Computed values

1. trigonal S$_{3}$TaTeW [P3m1], +2% uniaxial deformation along [1$\bar{1}$00]: r²SCAN+D3(BJ) lattice parameter a 3.380 Å, lattice constant c 12.61 Å, calculated density 7.929 g/cm3, mean nearest-neighbour distance 2.491 Å, shortest bond length from Ta to its first coordination sphere 2.467 Å, d$_{max}$ from Ta to its first coordination shell 2.490 Å